DFT results

Formula; Symmetry; Case; Theory; Remark; Result
isolated TiO2(001) slab of 6 cation layers cleaved from bulk anatase (I41/amd); -; 2×2 cell, with 1 NH3 taken up on each face per 57 Å² cell; LDA on r2SCAN+rVV10 geometries; not checked against measurements; "surface energy per unit area (mean of both faces, relative to the crystal and free NH3 at 0 K) 0.9 J/m²; mean NH3 uptake energy per molecule, relative to the adsorbate-free film (negative if downhill) -1.554 eV"
the third intermediate in the aqueous cleavage of the Si-N bond of Si(NH2)3-N(SiH3)2 (a cluster model of silicon nitride) by two HF; -; "3 further explicit waters, etchant at 1 mol/L, its parts already together, associative path; at this point: adduct"; B3LYP-D4/C-PCM; -; Si-N bond distance (bond to the leaving group) 1.841 angstrom
dissociation of adsorbed CH3CHNHCH3 into adsorbed CH3CNHCH3 and H on the Ni/Si-terminated NiSi(111) surface; -; -; optB88-vdW//rev-vdW-DF2; "the same calculation in rev-vdW-DF2 missed its lab check; the barrier may be too low, as DFT didn't follow the whole path"; Ea from the adsorbed reactant 1.18 eV
InGaZnO4; P2/m; vacancy of Ga next to interstitial H, Ga and Zn ordered in rows, charge -1, spin 1/2, about C1 symmetry, nucleus: In with 6 O at 2.12 to 2.26 Å, 4.76 Å from the atom with the most spin; DD-PBE0 on HSE06 geometries; "this charge is never the stable one; the isotropic part lacks core polarization"; "Fermi contact hyperfine parameter a of ¹¹⁵In -12.0 MHz; axial component of the ¹¹⁵In hyperfine tensor, (A∥ − a_iso)/2 0.38 MHz"
free pair of neutral titanium and molybdenum atoms; -; lowest electronic state found, head-on collision, by centre-of-mass energy; scalar-relativistic PBE0; not checked against measurements; "distance of closest approach at 1 eV 1.591 angstrom; distance of closest approach at 3 eV 1.523 angstrom; distance of closest approach at 10 eV 1.389 angstrom; distance of closest approach at 30 eV 1.223 angstrom; distance of closest approach at 100 eV 1.003 angstrom; distance of closest approach at 300 eV 0.799 angstrom"
gas-phase DEA reaction AsHF + e⁻ → AsH⁻ + F; -; -; CCSD(T)//ωB97X-D3(BJ); not checked against measurements; Eth (thermochemical, 0 K) 3.16 eV
amorphous oxide with a metal composition of In:Ga:Zn = 1:3:2; -; O atom (neighbours Ga at 1.78 Å (which has 4 O), Zn at 1.87 Å (4 O), Zn at 1.96 Å (4 O)), defect-free, quenched sample 3, 1 eV broadening, energy scale calibrated to ZnO's measured peak; LAK with a full core hole on r2SCAN geometries; "such values missed their lab check; a learned potential made the glass"; "E_onset (O K-edge, σ = 0.25 Mb) 532.06 eV; O K-edge XAS intensity-weighted average energy (IWAE, 528–548 eV) 538.63 eV; oxygen K-edge absorption peak energy (1st of 3 peaks) 534.2 eV; energy position of oxygen K-edge XANES peak 2 of 3 536.9 eV; O K-edge photoabsorption peak location (no. 3 of 3) 541.5 eV"
gas-phase ion-pair formation e⁻ + Zr(OMe)4(OH2) → Zr(OMe)3(OH2)⁺ + OCH3⁻ + e⁻; -; -; B2GP-PLYP-D3(BJ)//ωB97X-D3(BJ); not checked against measurements; Eth (thermochemical, 0 K) 7.87 eV